DFT results

Compound & Space group & Case & Theory & Remark & Result & observed \\
\hline
PbZrO3 & I4/m & - & HSEsol & - & calculated minimum direct energy gap 3.24 eV; theoretical density 6.82 g/cm³; decomposition energy (negative if stable) 111 meV/atom & PbZrO3 (Pbam): density 8.3 g/cm³ \\
orthorhombic Li18AgTa17O36 & Amm2 & - & DFT-r2SCAN & - & cell volume per atom 9.6 Å3/atom & - \\
trigonal FeCo4Ga & P3m1 & - & DFT-r2SCAN & - & theoretical density 8.74 g/cm³; decomposition energy (negative if stable) 34 meV/atom; atomisation energy per atom 4.54 eV atom⁻¹; DOS(E_F) 0.68 per eV per atom & - \\
hexagonal ScTaN2 & P6_3/mmc & - & DFT-r2SCAN & - & shear elastic modulus 211 GPa; elastic modulus (E) 511 GPa & - \\
tetragonal CuHg2AlTe4 & I-42m & - & r2SCAN+rVV10 & - & theoretical density 6.78 g/cm³; decomposition energy (negative if stable) 7 meV/atom; atomisation energy per atom 2.68 eV atom⁻¹ & - \\
InNbF6 & R-3 & - & DFT-HSE06 & - & calculated minimum direct energy gap 3.81 eV & - \\
monoclinic Cu2ZnGeSeS3 & Cm & - & DFT-HSE06 & - & calculated minimum direct energy gap 1.39 eV; calculated E_g^SOC 1.38 eV & - \\
Ti2TaSn & Cmcm & - & DFT-r2SCAN & - & cell volume per atom 17.9 Å3/atom & - \\
BiScO4 & P2/c & (101) surface & DFT-r2SCAN & - & ionization potential 6.00 eV & - \\
rhombohedral Pt9Ag17Sn & R3m & - & DFT-r2SCAN & - & cell volume per atom 16.5 Å3/atom & - \\
monoclinic Ba2Cu2S3 & C2/m & interstitial C atom & the study of a defect (r2SCAN+rVV10, against HSE06's band edges) & - & defect formation energy E_f (E_F at midgap, most favorable chemical potentials) 3.97 eV; interstitial formation energy at mid-gap (elemental reference) 3.97 eV & - \\
hexagonal Sc2Sn3O9 & P6_3/mcm & - & DFT-r2SCAN & without LO-TO splitting & top zone-centre optical mode 762 cm^-1 & - \\
tetragonal Ba3InSe4Cl & I4/mcm & - & r2SCAN+rVV10 & - & elongation of the Wulff shape 1.14; equilibrium crystal shape (ECS) flatness 1; fractional area of the dominant set of symmetry-equivalent faces on the Wulff polyhedron 42 %; weighted surface energy γ̄ (Wulff shape) 0.57 J/m²; energy of formation for a particle 5 nanometres in size -1.926 eV atom⁻¹; sphericity of the equilibrium crystal shape 0.95 & - \\
AgScS2 & R3m & - & r2SCAN+rVV10 & - & magnetic moment per atom 0.00 Bohr magnetons per atom & - \\
Ca6Cu2Sn7 & C2/m & - & DFT-r2SCAN & - & calculated band gap 0.00 eV & - \\
hexagonal BaAg3Zn2 & P6/mmm & (11-22) slab & r2SCAN+rVV10 & - & electron work function 3.30 eV & - \\
orthorhombic ScFe6Al6 & Immm & - & DFT-r2SCAN & - & E_form -0.34 eV atom⁻¹ & - \\
orthorhombic ErPtSi & Pnma & (101) slab & DFT-r2SCAN & - & electron work function 3.14 eV & - \\
B2 TiRu & - & (110) slab & RPA, on RPBE's structures & - & CO adsorption energy E_ads calculated within the random-phase approximation (RPA) -1.81 eV & - \\
Ag2ZnGeTeS3 & P1 & - & r2SCAN+rVV10 & - & E_form -0.38 eV atom⁻¹ & - \\
rhombohedral Sr9Ca17CdO27 & R3m & - & DFT-r2SCAN & - & magnetic moment per atom 0.00 Bohr magnetons per atom & - \\
tetragonal Zr8SbSi7O32 & I-4 & - & PBE0 & - & calculated band gap 1.94 eV & - \\
hexagonal ScNi3Ga2 & P6_3/mmc & - & DFT-r2SCAN & - & cell volume per atom 13.4 Å3/atom & - \\
orthorhombic Ho5CoBi2 & Pnma & - & r2SCAN+rVV10 & 4f moments left out & magnetic moment per atom 0.03 Bohr magnetons per atom & - \\